DFT results

ordered Ta$_{0.5}$Nb$_{0.5}$Ru$_2$Pt (No. 139)
functional: HISS
calculated band gap E$_g$: 0.00 eV